formula & symmetry & system & method & result \\
\hline
Pb2TiSnO6 & Pmm2 & at 4 GPa & DFT (PBEsol) & largest Sn–ligand distance in the first coordination shell 2.090 angstrom; volumetric change -3.005 % \\
BaC$_{2}$Cl$_{2}$N$_{2}$S$_{2}$Sn & Pm, No. 6 & +0.8% biaxial strain in the (001) plane & DFT (PBEsol) & largest Sn–ligand distance in the first coordination shell 2.966 angstrom; out-of-plane strain ε$_{⊥}$ for the (001) orientation -1.180 % \\
Si$_{5}$Sn & Imm2, No. 44 & at 1.5 GPa & DFT (PBEsol) & largest Sn–ligand distance in the first coordination shell 2.575 angstrom; volumetric change -1.746 % \\
SnGeSi2O8 & Pm & -2.25% biaxial strain in the (100) plane & DFT (r2SCAN) & largest Sn–ligand distance in the first coordination shell 2.063 angstrom; out-of-plane strain ε$_{⊥}$ for the (100) orientation 2.390 % \\